Calculated properties

intermetallic La2NiRh3 in No. 166 / r²SCAN / R(450 nm) 52 % / R(550 nm) 53 % / R(633 nm) 62 % / R(650 nm) 63 %
Cu4 Ge2 Sc2 Si2 Y1 in No. 71 / r²SCAN / R(450 nm) 49 % / R(550 nm) 50 % / R(633 nm) 50 % / R(650 nm) 49 %
As2 Cu2 La1 O4 Te2 in No. 12 / r²SCAN / R(450 nm) 30 % / R(550 nm) 32 % / R(633 nm) 31 % / R(650 nm) 29 %
intermetallic BaPtIn in No. 12 / r²SCAN / R(450 nm) 44 % / R(550 nm) 50 % / R(633 nm) 53 % / R(650 nm) 53 %
P1 S2 Sb1 Y4 in No. 10 / r²SCAN / R(450 nm) 28 % / R(550 nm) 23 % / R(633 nm) 21 % / R(650 nm) 20 %
Po2 Sc1 Tl1 in No. 166 / r²SCAN+rVV10 / R(450 nm) 46 % / R(550 nm) 44 % / R(633 nm) 42 % / R(650 nm) 42 %
lanthanum cobalt palladium iodide (La4CoPdI2) in No. 10 / r²SCAN+rVV10 / R(450 nm) 38 % / R(550 nm) 35 % / R(633 nm) 32 % / R(650 nm) 32 %
intermetallic La3Cu4In2 in No. 12 / r²SCAN / R(450 nm) 46 % / R(550 nm) 56 % / R(633 nm) 61 % / R(650 nm) 61 %
scandium palladium arsenide (ScPdAs) in No. 186 / r²SCAN / R(450 nm) 49 % / R(550 nm) 46 % / R(633 nm) 46 % / R(650 nm) 45 %
calcium yttrium platinum silicide (CaYPtSi3) in No. 44 / r²SCAN / R(450 nm) 45 % / R(550 nm) 40 % / R(633 nm) 48 % / R(650 nm) 48 %
intermetallic Mg2Ag9Al4 in No. 164 / r²SCAN / R(450 nm) 65 % / R(550 nm) 63 % / R(633 nm) 60 % / R(650 nm) 60 %
BaLa2Mg in P4mm / r²SCAN / R(450 nm) 60 % / R(550 nm) 62 % / R(633 nm) 65 % / R(650 nm) 64 %